Computed values

compound & space group & case & functional & small-strain Young's modulus [GPa] \\
\hline
potassium metatantalate (KTaO$_3$) & Pm-3m & cubic perovskite structure, in tension along [110], other stresses relaxed & DFT (r2SCAN) & 304 \\